First-principles data

With DFT-PBE, we obtain for neutral Al on the Co site in Ru2CoNiAl4 (R-3m) (32-site supercell) a density of states within about 0.4 eV of the Fermi level of 0.334 states/eV per atom. With PET-OMat-S (machine-learned potential), we obtain for FeCoPtNi9 (P3m1) a bulk modulus of 189 GPa. With DFT-PBE, we obtain for a (010) film of TiSi (about 8 Å thick, with Mo for the outermost Ti) a work function of 4.20 eV. Calculations on an ultrathin sheet of CdInAlS4 with DFT-PBE (remark: doubtful) yield an electron affinity of 4.33 eV.